{"formula": "scandium carbodiimide", "sg": "C2/m, No. 12", "case": "n-type carriers", "xc": "HSE06 with spin–orbit coupling", "peak thermoelectric power factor per relaxation time at 300 K [×10¹⁰ W/(m K² s)]": 13, "peak thermoelectric power factor per relaxation time at 600 K [×10¹⁰ W/(m K² s)]": 26, "peak thermoelectric power factor per relaxation time at 900 K [×10¹⁰ W/(m K² s)]": 37}
{"formula": "terlinguaite (Hg2OCl)", "case": "holes in the valence band", "xc": "r2SCAN with spin–orbit coupling", "peak thermoelectric power factor per relaxation time at 300 K [×10¹⁰ W/(m K² s)]": 14, "peak thermoelectric power factor per relaxation time at 600 K [×10¹⁰ W/(m K² s)]": 24, "peak thermoelectric power factor per relaxation time at 900 K [×10¹⁰ W/(m K² s)]": 29}
{"formula": "Ta3YN6", "sg": "P21/m, No. 11", "case": "holes in the valence band", "xc": "HSE06 with spin–orbit coupling", "peak thermoelectric power factor per relaxation time at 300 K [×10¹⁰ W/(m K² s)]": 6.6, "peak thermoelectric power factor per relaxation time at 600 K [×10¹⁰ W/(m K² s)]": 18, "peak thermoelectric power factor per relaxation time at 900 K [×10¹⁰ W/(m K² s)]": 28}
{"formula": "strontium pyrotantalate", "sg": "Fd-3m, No. 227", "case": "holes in the valence band", "xc": "HSE06 with spin–orbit coupling", "peak thermoelectric power factor per relaxation time at 300 K [×10¹⁰ W/(m K² s)]": 16, "peak thermoelectric power factor per relaxation time at 600 K [×10¹⁰ W/(m K² s)]": 31, "peak thermoelectric power factor per relaxation time at 900 K [×10¹⁰ W/(m K² s)]": 36}
{"formula": "HoLiS2", "sg": "R-3m, No. 166", "case": "n-type carriers", "xc": "HSE06", "peak thermoelectric power factor per relaxation time at 300 K [×10¹⁰ W/(m K² s)]": 11, "peak thermoelectric power factor per relaxation time at 600 K [×10¹⁰ W/(m K² s)]": 31, "peak thermoelectric power factor per relaxation time at 900 K [×10¹⁰ W/(m K² s)]": 55}
{"formula": "hexahydroborite (Ca[B(OH)4]2·2H2O)", "case": "n-type carriers", "xc": "r2SCAN with spin–orbit coupling", "peak thermoelectric power factor per relaxation time at 300 K [×10¹⁰ W/(m K² s)]": 3.1, "peak thermoelectric power factor per relaxation time at 600 K [×10¹⁰ W/(m K² s)]": 8.5, "peak thermoelectric power factor per relaxation time at 900 K [×10¹⁰ W/(m K² s)]": 15}
{"formula": "PdBaO3", "sg": "P63mc, No. 186", "case": "holes in the valence band", "xc": "r2SCAN with spin–orbit coupling", "peak thermoelectric power factor per relaxation time at 300 K [×10¹⁰ W/(m K² s)]": 19, "peak thermoelectric power factor per relaxation time at 600 K [×10¹⁰ W/(m K² s)]": 30, "peak thermoelectric power factor per relaxation time at 900 K [×10¹⁰ W/(m K² s)]": 38}
{"formula": "BaGaAsO", "sg": "P63mc", "case": "holes", "xc": "r2SCAN with spin–orbit coupling", "peak thermoelectric power factor per relaxation time at 300 K [×10¹⁰ W/(m K² s)]": 6.9, "peak thermoelectric power factor per relaxation time at 600 K [×10¹⁰ W/(m K² s)]": 22, "peak thermoelectric power factor per relaxation time at 900 K [×10¹⁰ W/(m K² s)]": 36}
{"formula": "monoclinic magnesium nickel hydride", "case": "holes in the valence band", "xc": "r2SCAN with spin–orbit coupling", "peak thermoelectric power factor per relaxation time at 300 K [×10¹⁰ W/(m K² s)]": 26, "peak thermoelectric power factor per relaxation time at 600 K [×10¹⁰ W/(m K² s)]": 52, "peak thermoelectric power factor per relaxation time at 900 K [×10¹⁰ W/(m K² s)]": 64}
{"formula": "BiCa2F", "sg": "P21/c, No. 14", "case": "n-type carriers", "xc": "r2SCAN with spin–orbit coupling", "remark": "The undoped crystal's own electrons and holes change the coefficient by 10 μV/K or more up to 10¹⁸ per cm³ at 900 K, and the second set's often at heavier doping and lower temperature too. Those values hang on the gap, and on giving electrons and holes the same relaxation time. r2SCAN usually makes a gap too narrow", "peak thermoelectric power factor per relaxation time at 300 K [×10¹⁰ W/(m K² s)]": 8.7, "peak thermoelectric power factor per relaxation time at 600 K [×10¹⁰ W/(m K² s)]": 27, "peak thermoelectric power factor per relaxation time at 900 K [×10¹⁰ W/(m K² s)]": 44}
{"formula": "wurtz-stannite SnCdAg2S4", "case": "holes in the valence band", "xc": "HSE06 with spin–orbit coupling", "peak thermoelectric power factor per relaxation time at 300 K [×10¹⁰ W/(m K² s)]": 6.3, "peak thermoelectric power factor per relaxation time at 600 K [×10¹⁰ W/(m K² s)]": 23, "peak thermoelectric power factor per relaxation time at 900 K [×10¹⁰ W/(m K² s)]": 40}
{"formula": "InBiTe2", "sg": "R3m, No. 160", "case": "holes in the valence band", "xc": "r2SCAN with spin–orbit coupling", "remark": "The undoped crystal's own electrons and holes change the coefficient by 10 μV/K or more up to 10²⁰ per cm³ at 300 K, up to 10²⁰ at 600 K and up to 10²⁰ at 900 K, and the second set's often at heavier doping and lower temperature too. Those values hang on the overlap, and on giving electrons and holes the same relaxation time. r2SCAN can close a real gap. HSE06 gives these bands no gap", "peak τ-scaled power factor σS²/τ at 900 K under the constraint abs(S) ≥ 100 μV K⁻¹ [×10¹⁰ W/(m K² s)]": 78}